DFT results

crystal  space group  case  theory  shortest distance between two atoms [Å]
MgCN2  I-42d  (110) surface, 12.6 Å film  HSE06  1.185
ZrTi4Ir  C2/m  -  r²SCAN  2.567